Calculated properties

DFT (r2SCAN) run on CrIrCo2 [Cmcm], Mn substituting for Co, 1 in 16 (remark: doubtful) finished: near-Fermi-level density of states (DOS, window half-width ≈ 0.4 eV) = 0.675 states/eV per atom, spin polarization near E_F = -53.02 %, net spin magnetisation per cell = 8.572 Bohr magnetons, largest local spin magnetic moment μ_spin = 3.329 Bohr magnetons
DFT-PBEsol run on Mg6LaCu2 [P4/mmm] finished: near-Fermi-level density of states (DOS, window half-width ≈ 0.4 eV) = 0.568 states/eV per atom
hybrid DFT (HSE06) run on Zn4Mg8Sr [C2/m], neutral Zn-on-Mg antisite defect (Zn_Mg) (12-fold site), 26-atom cell (remark: doubtful) finished: near-Fermi-level density of states (DOS, window half-width ≈ 0.4 eV) = 0.323 states/eV per atom
SG4 run on V3Nb5C3N5 [P3m1], O replacing C (O_C) (next to 6 V), 16.7% O finished: near-Fermi-level density of states (DOS, window half-width ≈ 0.4 eV) = 0.482 states/eV per atom
DFT-PBEsol run on Ag5Se4 [I4/m], Au replacing Ag (Au_Ag) (6-fold site), 1 in 15 finished: near-Fermi-level density of states (DOS, window half-width ≈ 0.4 eV) = 0.457 states/eV per atom
DFT (r2SCAN) run on Mg3Ba4 [Cmmm] finished: near-Fermi-level density of states (DOS, window half-width ≈ 0.4 eV) = 1.325 states/eV per atom
N12 run on Sn13Fe2 [P-1] finished: near-Fermi-level density of states (DOS, window half-width ≈ 0.4 eV) = 0.545 states/eV per atom
GFN1-xTB (tight binding) run on CaTi2O4 [Cmcm], Mg substituting for Ca, 1 in 6 finished: near-Fermi-level density of states (DOS, window half-width ≈ 0.4 eV) = 0.902 states/eV per atom
DFT (LDA) run on Zr3S3Se2Te [P3m1] finished: near-Fermi-level density of states (DOS, window half-width ≈ 0.4 eV) = 0.236 states/eV per atom
N12 run on La3Te2S [P-3m1] finished: near-Fermi-level density of states (DOS, window half-width ≈ 0.4 eV) = 0.967 states/eV per atom
N12 run on PtIr3Mo2W2 [Pmm2], neutral Pt-on-Mo antisite defect (Pt_Mo), 32-atom cell finished: near-Fermi-level density of states (DOS, window half-width ≈ 0.4 eV) = 0.616 states/eV per atom
DFT-PBEsol run on D03 AlFe3, neutral Al-on-Fe antisite defect (Al_Fe) (next to 8 Fe), 32-atom cell finished: near-Fermi-level density of states (DOS, window half-width ≈ 0.4 eV) = 1.111 states/eV per atom, spin polarization near E_F = -21.67 %, net spin magnetisation per cell = 41.69 Bohr magnetons, largest local spin magnetic moment μ_spin = 2.376 Bohr magnetons
BEEF-vdW run on Ga2In [Fd-3m], Pb replacing In (Pb_In), 1 in 8 (remark: doubtful) finished: near-Fermi-level density of states (DOS, window half-width ≈ 0.4 eV) = 0.485 states/eV per atom
hybrid DFT (HSE06) run on GaCu2AgSc4 [R-3m] finished: near-Fermi-level density of states (DOS, window half-width ≈ 0.4 eV) = 0.556 states/eV per atom
WC run on Cu3Mg2Ge [P6_3/mmc] finished: near-Fermi-level density of states (DOS, window half-width ≈ 0.4 eV) = 0.206 states/eV per atom
DFT (r2SCAN) run on NbV2TiO8 [Pm] finished: near-Fermi-level density of states (DOS, window half-width ≈ 0.4 eV) = 0.234 states/eV per atom, spin polarization near E_F = 97.92 %, largest local spin magnetic moment μ_spin = 1.395 Bohr magnetons